AlNb4 (#69) by PBEsol+DMFT -> max. long-lived d moment (PM state) 0.090 μB, largest instantaneous d-shell moment m_inst 1.737 μB, m*/m_band 1.108
CrGe2F6 (P-1) by PBEsol+DMFT -> max. long-lived d moment (PM state) 3.934 μB, largest instantaneous d-shell moment m_inst 3.958 μB